{"compound": "Bi2SO6", "space_group": "C2/c", "system": "H_O defect (site 1 of 3), 4.17% H doping", "method": "r²SCAN", "remark": "doubtful", "largest spin moment on one atom [μB]": 0.190}